First-principles data

## decomposition of surface-bound MoBr₄ to surface-bound MoBr₃ and Br on Mo(110) with 5.3 coadsorbed I atoms per nm², slab area 1.12 × 10⁻¹⁴ cm² per cell
rev-vdW-DF2 results
remark: this method missed its lab check on clean surfaces' barriers; the layer rearranges into a higher form than its reference, and a lower one may exist; the barrier may be too high, as the path starts above the reactants' lowest state; the barrier may be too low, as DFT didn't follow the whole path
transition-state energy relative to the adsorbed reactant: 1.25 eV
Ea,rev (from separately adsorbed products): 2.00 eV